Computed values

Task: estimate the DFT (r2SCAN) result for the (202̄1) Hf₃InN₂ surface (P6₃/mmc, hexagonal).
Answer: surface energy 1.72 J/m2

Task: estimate the r2SCAN+rVV10 result for the (301̄) Ag₂Ga₂Se₃Te surface (C2, monoclinic).
Answer: surface energy 0.49 J/m2

Q: What does r2SCAN+rVV10 give for the (001) InO₉Ta₃ surface (P2₁/m, monoclinic)?
A: The surface energy is 1.40 J/m2.

Task: estimate the DFT (r2SCAN) result for the (331) facet of purple plague (Al₂Au) (Fm3̄m, cubic).
Answer: surface energy 1.31 J/m2

Q: What does DFT (r2SCAN) give for the (011̄8) Nb₄Ru surface (R3̄m, rhombohedral)?
A: The surface energy is 2.63 J/m2.

Q: What does DFT (r2SCAN) give for the (101̄0) In₃MgSc₅ surface (P6₃/mcm, hexagonal)?
A: The surface energy is 1.17 J/m2.

Q: What does DFT (r2SCAN) give for the (211) surface of Fe3Co (P4/mmm)?
A: The surface energy is 2.83 J/m2.

Q: What does DFT (r2SCAN) give for the (110) surface of Zn2SiO4 (I-42d)?
A: The surface energy is 1.11 J/m2.